{"formula": "HfTiPd6", "sg": "P4/mmm", "xc": "r2SCAN meta-GGA", "N_5d(EF) of Hf in states/(eV·Hf atom)": 0.066, "N_3d(EF) of Ti in states/(eV·Ti atom)": 0.95, "N_4d(EF) of Pd in states/(eV·Pd atom)": 0.040}
{"formula": "orthorhombic Al₂Ga₂Mg₃", "sg": "Immm", "xc": "r2SCAN meta-GGA", "N_4s(EF) of Ga in states/(eV·Ga atom)": 0.10, "N_4p(EF) of Ga in states/(eV·Ga atom)": 0.37, "N_3p(EF) of Al in states/(eV·Al atom)": 0.34}